| formula | space group | system | theory | ion-clamped dielectric constant passed to AMSET |
|---|---|---|---|---|
| Cu2O | Pn-3m | temperature: 600, bands: hse06, carriers: holes, doping: 21 | perturbation theory (r2SCAN) | 8.3 |
| cubic RhAsSe | P2_13 | temperature: 600, bands: hse06, carriers: electrons, doping: 19 | perturbation theory (r2SCAN) | 18.7 |
| triclinic AgCuZn2Au2Si2Te8 | P1 | - | perturbation theory (r2SCAN) | 10.9 |
| rhombohedral Li3Zr3TiNi4In3Pb | R3m | temperature: 300, bands: hse06, carriers: electrons, doping: 19 | perturbation theory (r2SCAN) | 23.9 |
| tetragonal lead molybdate | I4_1/amd | temperature: 900, bands: hse06, carriers: electrons, doping: 19 | perturbation theory (r2SCAN) | 4.1 |
| Sn2SeS | Pmc21 | temperature: 900, bands: hse06, carriers: electrons, doping: 19 | perturbation theory (r2SCAN) | 13.9 |
| tetragonal NaCu2VO4 | I-42m | temperature: 600, bands: hse06, carriers: holes, doping: 19 | perturbation theory (r2SCAN+U) | 5.3 |
| MoPo2 | P63/mmc | temperature: 600, bands: hse06, carriers: electrons, doping: 19 | perturbation theory (r2SCAN) | 17.5 |
| cubic ordered Mg3As1.5P0.5 | Ia-3 | - | perturbation theory (r2SCAN) | 6.9 |
| cubic Rb4Zn6Ga4SnSb12 | I-43m | temperature: 600, bands: hse06, carriers: holes, doping: 19 | perturbation theory (r2SCAN) | 13.9 |
| cubic strontium polonide | Fm-3m | temperature: 300, bands: hse06, carriers: electrons, doping: 19 | perturbation theory (r2SCAN) | 6.2 |
| tetragonal NaMgSb | P4/nmm | temperature: 900, bands: hse06, carriers: holes, doping: 19 | perturbation theory (r2SCAN) | 7.7 |